## SnHgYb in #186, -1% (0001) biaxial strain
DFT-HSE06 results
energy relative to the unstrained cell: 2.217 meV/atom
mean in-plane stress, positive in tension: -1.365 GPa

## 10H-ZnS in P63mc, -1.6% biaxial strain in the (0001) plane
DFT (LDA) results
energy relative to the unstrained cell: 5.263 meV/atom
mean in-plane stress, positive in tension: -2.866 GPa

## tin disulfide in #227, under +1.8% shear between [001] and [110]
MACE-MPA-0 (machine-learned potential) results
energy relative to the unstrained cell: 0.816 meV/atom
shear stress: 0.610 GPa

## bismuth oxyselenide in #139, +1.5% (110) biaxial strain
DFT-r2SCAN results
energy relative to the unstrained cell: 3.935 meV/atom
mean in-plane stress, positive in tension: 2.394 GPa

## CdHgZn2S4 in P-42m, +5.4% shear strain between [110] and [001]
PET-OMAD-S (machine-learned potential) results
energy relative to the unstrained cell: 6.781 meV/atom
shear stress: 1.817 GPa

## In₂Zn₂CdO₆ in #160, (112̄0) plane strained biaxially by +3%, remaining dimensions unchanged
r²SCAN+D3(BJ)-ATM results
energy relative to the unstrained cell: 21.98 meV/atom
mean in-plane stress, positive in tension: 8.243 GPa

## ordered Sc₀.₅In₀.₅N in #59, ε = -3% along [001], all other strain components zero
DFT-r2SCAN results
energy relative to the unstrained cell: 13.82 meV/atom
uniaxial stress, positive in tension: -12.15 GPa

## YLiCl₄ in #12, +1% axial strain in the [010] direction
r²SCAN+D3(BJ) results
energy relative to the unstrained cell: 0.387 meV/atom
uniaxial stress, positive in tension: 0.496 GPa

## NaFeS3 in R-3, -2% biaxial strain in the (0001) plane
PET-MAD-S 1.6 (machine-learned potential) results
remark: doubtful: it relaxed to a cell whose proportions differ from the given one's by over 8%
energy relative to the unstrained cell: 2.737 meV/atom
mean in-plane stress, positive in tension: -1.198 GPa

## CdSiN2 in I-42d, +2.4% biaxial strain in the (001) plane
optB88-vdW results
energy relative to the unstrained cell: 8.516 meV/atom
mean in-plane stress, positive in tension: 4.581 GPa

## IrDySi₃ in #107, -1% axial strain in the [100] direction
PET-OMat-S (machine-learned potential) results
energy relative to the unstrained cell: 0.656 meV/atom
uniaxial stress, positive in tension: -1.124 GPa

## CuGaCl4 in I-4, +2% biaxial strain in the (001) plane
DFT-r2SCAN results
energy relative to the unstrained cell: 0.515 meV/atom
mean in-plane stress, positive in tension: 0.154 GPa